[DD-PBE0 on HSE06 geometries] monoclinic HfO2, Ta_Hf–N_O center, charge +1, spin 1/2, on the O site with 3 Hf at a mean 2.08 Å, about C1 symmetry, nucleus: O with 3 Hf at 2.05 to 2.13 Å, 2.79 Å from the atom with the most spin (remark: this charge is never the stable one): isotropic ¹⁷O hyperfine coupling a = -6.26 MHz, axial ¹⁷O hyperfine coupling b (A∥ = a + 2b) = -4.33 MHz, net spin on the atom (in its Voronoi cell) = 0.025 electrons